Computed values

Q: What does r²SCAN give for monoclinic Mn$_{2}$Pd$_{3}$O$_{8}$ (C2/m, no. 12)?
A: The average spin moment per Mn atom including induced moments is 4.9 Bohr magnetons.

Q: What does r²SCAN give for orthorhombic BaRu$_{2}$Xe$_{5}$F$_{22}$ (Fmmm, no. 69)?
A: The average spin moment per Ru atom including induced moments is 3 Bohr magnetons.

Task: estimate the r²SCAN+U result for triclinic CuZnP$_{2}$O$_{7}$ (P$\bar{1}$, no. 2).
Answer: average spin moment per Cu atom including induced moments 1 Bohr magnetons

Q: What does r²SCAN give for Mn2CrSi (Fm-3m)?
A: The average spin moment per Mn atom including induced moments is 3.49 Bohr magnetons and the average spin moment per Cr atom including induced moments is 3.1 Bohr magnetons.

Task: estimate the r²SCAN+U result for rhombohedral Li$_{2}$NiCoF$_{6}$ (R3, no. 146).
Answer: average spin moment per Ni atom including induced moments 2 Bohr magnetons and average spin moment per Co atom including induced moments 3 Bohr magnetons

Q: What does r²SCAN+U give for monoclinic BaMo$_{2}$O$_{2}$(P$_{2}$O$_{7}$)$_{2}$ (P2$_{1}$/c, no. 14)?
A: The average spin moment per Mo atom including induced moments is 1 Bohr magnetons.

Task: estimate the r²SCAN+U result for monoclinic CuTiTeO$_{6}$ (C2/c, no. 15).
Answer: average spin moment per Cu atom including induced moments 1 Bohr magnetons

Q: What does r²SCAN+rVV10 give for triclinic BaRh$_{2}$F$_{12}$ (P$\bar{1}$, no. 2)?
A: The average spin moment per Rh atom including induced moments is 2 Bohr magnetons.